Calculated properties

Within r2SCAN meta-GGA, Mo<sub>4</sub>NbTa<sub>3</sub> (P4/mmm) is found to have an atomic volume of 16.7 Å^3/atom.